DFT results

V-Pd compound VPd5 [#65], (010) surface plane, 5.7 Å film / HISS / vacuum work function 5.00 eV
InBP2 [#156], (11-20) surface plane, 5.4 Å film / hybrid DFT (HSE06) / ionization potential (IP) 5.14 eV